Simulation summary

formula; space group; case; theory; remark; shortest Cl-V distance [Å]; distance of Cl from the nearest ideal V site [Å]
cubic V; Im-3m, No. 229; Cl_i, lowest-energy site, Cl coordinated by 6 V; r2SCAN meta-GGA; run without spin, though r2SCAN would give the crystal moments; 2.12; 1.49